DFT results

additional S atom in a-WSi2, average over simulation cells, zero-point energy not included by RPBE on rescaled r²SCAN geometries (remark: not checked against measurements; a most stable site has a host atom moved to another place, and a lower one may have been missed; for H in metallic glasses such barriers are mostly above the measured ones; a learned potential made the glass) -> diffusion activation energy ED 3.09 eV